Sb substituting for Si at the (110) twin boundary in MnP-type NiSi, one solute atom per 0.68 nm² by PBEsol (remark: not checked against measurements; the fracture surfaces are metastable) -> Rice-Wang strengthening energy per solute atom (positive = strengthening, negative = embrittling), solute in its most stable site on either fracture surface -2.01 eV